Simulation summary

trigonal K2SrCu in No. 164
functional: r2SCAN meta-GGA
density: 1.89 g cm⁻³
decomposition energy (negative if stable): 24 meV/atom
energy of cohesion: 1.86 eV atom⁻¹
N(EF): 0.63 per eV per atom

orthorhombic MgTi3N4 in No. 65
functional: r2SCAN meta-GGA
density: 4.84 g cm⁻³
decomposition energy (negative if stable): -2 meV/atom
N(EF): 0.30 per eV per atom

monoclinic ScTaS4 in No. 10
functional: vdW-DF3-opt2
density: 4.76 g cm⁻³
decomposition energy (negative if stable): 37 meV/atom
N(EF): 0.06 per eV per atom

Li2TiCu in P4/nmm
functional: r2SCAN meta-GGA
density: 3.17 g cm⁻³
decomposition energy (negative if stable): 52 meV/atom
energy of cohesion: 2.95 eV atom⁻¹
N(EF): 0.47 per eV per atom

rhombohedral K3AuS2 in No. 167
functional: r2SCAN+rVV10
density: 3.40 g cm⁻³
energy of cohesion: 3.23 eV atom⁻¹

trigonal Li2SrMgSb2 in No. 156
functional: r2SCAN meta-GGA
density: 4.03 g cm⁻³
decomposition energy (negative if stable): 4 meV/atom
energy of cohesion: 2.88 eV atom⁻¹

TiNb2O3 in P4/mmm
functional: r2SCAN meta-GGA
density: 6.47 g cm⁻³
decomposition energy (negative if stable): 20 meV/atom
energy of cohesion: 6.75 eV atom⁻¹
N(EF): 0.20 per eV per atom

As4Te3S3 in P21
functional: r2SCAN meta-GGA
density: 4.44 g cm⁻³
decomposition energy (negative if stable): 16 meV/atom
energy of cohesion: 2.80 eV atom⁻¹

rock-salt ZrO in Fm-3m
functional: r2SCAN meta-GGA
density: 7.44 g cm⁻³
energy of cohesion: 6.71 eV atom⁻¹
N(EF): 0.447 per eV per atom

SbOF in P21/c
functional: r2SCAN+D4
density: 5.38 g cm⁻³

orthorhombic Li2Ti2O5 in No. 37
functional: r2SCAN meta-GGA
density: 2.54 g cm⁻³
decomposition energy (negative if stable): 84 meV/atom
energy of cohesion: 5.91 eV atom⁻¹
measured: Li2Ti2O5 (cubic): density 3.5 g/cm³

orthorhombic K2O2 in No. 64
functional: r2SCAN+rVV10
density: 2.48 g cm⁻³
energy of cohesion: 3.11 eV atom⁻¹
measured: density 2.4 g/cm³

NbO2I in Pnma
functional: r2SCAN+rVV10
density: 5.42 g cm⁻³
decomposition energy (negative if stable): -20 meV/atom
energy of cohesion: 5.71 eV atom⁻¹

trigonal Li2CoAl2Si in No. 156
functional: r2SCAN meta-GGA
density: 3.52 g cm⁻³
energy of cohesion: 3.49 eV atom⁻¹
N(EF): 0.22 per eV per atom

trigonal ZrRh2P2 in No. 164
functional: r2SCAN meta-GGA
density: 7.57 g cm⁻³
decomposition energy (negative if stable): 16 meV/atom
energy of cohesion: 5.80 eV atom⁻¹
N(EF): 0.43 per eV per atom

cubic LaAlO3 in Pm-3m
functional: r2SCAN meta-GGA
density: 6.54 g cm⁻³
energy of cohesion: 6.82 eV atom⁻¹
measured: LaAlO3 (perovskite, R-3c): density 6.532 g/cm³ (from unit-cell volume)

RbF3 in Ibam
functional: r2SCAN+rVV10
density: 3.45 g cm⁻³
decomposition energy (negative if stable): 18 meV/atom
energy of cohesion: 2.47 eV atom⁻¹

rhombohedral Lu2Rh3Ge in No. 166
functional: r2SCAN meta-GGA
density: 11.88 g cm⁻³
decomposition energy (negative if stable): -2 meV/atom
energy of cohesion: 5.76 eV atom⁻¹
N(EF): 0.56 per eV per atom

RbAlO2 in Fd-3m
functional: r2SCAN meta-GGA
density: 3.71 g cm⁻³
decomposition energy (negative if stable): 21 meV/atom
energy of cohesion: 5.27 eV atom⁻¹

hexagonal InAl2N3 in No. 186
functional: r2SCAN+rVV10
density: 4.87 g cm⁻³
energy of cohesion: 5.14 eV atom⁻¹

orthorhombic Li2La2AsI5 in No. 65
functional: r2SCAN+rVV10
density: 4.69 g cm⁻³
decomposition energy (negative if stable): 196 meV/atom
energy of cohesion: 3.63 eV atom⁻¹

monoclinic Ca(N3)Cl in No. 11
functional: r2SCAN meta-GGA
density: 2.57 g cm⁻³
decomposition energy (negative if stable): 100 meV/atom
energy of cohesion: 4.49 eV atom⁻¹

orthorhombic LiRh3 in No. 44
functional: r2SCAN meta-GGA
density: 9.91 g cm⁻³
decomposition energy (negative if stable): -35 meV/atom
energy of cohesion: 4.61 eV atom⁻¹
N(EF): 0.80 per eV per atom

monoclinic Pb3(CN2)S2 in No. 12
functional: r2SCAN+rVV10
density: 7.27 g cm⁻³
energy of cohesion: 4.39 eV atom⁻¹